Computed values

ruthenium vanadium oxide RuVO$_{5}$ (space group #9) by r²SCAN+rVV10 => maximum local moment m$_{max}$ 1.00 μB, volume magnetization μ$_{0M}$ 0.00 T, energy of the lowest non-ferromagnetic order relative to the ferromagnetic state -141 meV per magnetic atom
V6InGa (space group P4/mmm), double counting: fixed, bands: pbesol, kelvin: 600 by PBEsol+DMFT at 600 K with a fixed double counting, paramagnetic => gap in the paramagnetic DMFT spectral function 0.0 eV, mass enhancement m*/m from DFT+DMFT 1.51, linear specific-heat coefficient γ (DMFT, per f.u.) 23.1 mJ/(mol K²), max. long-lived local moment m$_{z}$ (DMFT, PM phase) 0.54 μB, largest unscreened (instantaneous) local moment along one axis within DMFT 2.06 μB
chromium arsenide CrAs (space group #194) by r²SCAN+rVV10 => maximum local moment m$_{max}$ 2.80 μB, volume magnetization μ$_{0M}$ 0.00 T, absolute spin polarisation at the Fermi level 0.00 %, energy of the lowest non-ferromagnetic order relative to the ferromagnetic state -31.8 meV per magnetic atom [experiment: CrAs (MnP type, Pnma): ordered moment 1.7 μB (for Cr, double-helical magnetic order); CrAs (zincblende, F-43m): saturation magnetisation 0.704 T]
vanadium palladium silicide VPdSi (space group #62) by DFT (r2SCAN) => ΔH$_{f}$ -0.58 eV per atom
strontium lanthanum rhenium oxide SrLa$_{2}$Re$_{4}$O$_{12}$ (space group #146) by hybrid DFT (HSE06) => theoretical VBM–CBM gap 1.87 eV
CaAl2O4 (space group P21/m) by DFT (r2SCAN) => ΔH$_{f}$ -3.34 eV per atom [experiment: CaAl2O4 (P21/c): formation enthalpy -2327 kJ/mol (298 K)]
CaY$_{2}$OTe$_{3}$ (space group #44) by hybrid DFT (HSE06) => theoretical VBM–CBM gap 1.97 eV
indium ruthenium oxide In$_{2}$RuO$_{5}$ (space group #62) by DFT (r2SCAN) => cell volume per atom 12.4 Å3/atom
manganese gold silicide Mn$_{2}$Au$_{3}$Si (space group #129) by DFT (r2SCAN) => calculated density 12.44 g cm⁻³, E$_{hull}$ (compound itself excluded from the hull) 190 meV atom⁻¹, atomization energy per atom 3.66 eV per atom, N(E$_{F}$) 0.30 per eV per atom
ordered Sc$_{0.2}$Ga$_{0.8}$N (space group #160) by DFT (r2SCAN) => cell volume per atom 11.6 Å3/atom
palladium silicide Pd$_{3}$Si (space group #63), ISPIN = 1 by DFT (r2SCAN) => cell volume per atom 14.5 Å3/atom
intermetallic CaHgSn (space group #62), (102)-oriented surface by r²SCAN+rVV10 => surface energy σ 0.75 J/m^2